DFT results

compound, symmetry, method, density [g/cm³], energy above competing phases [meV/atom], cohesive energy [eV/atom]
CoMnO3, R-3, DFT (r2SCAN), 5.68, -7, 5.03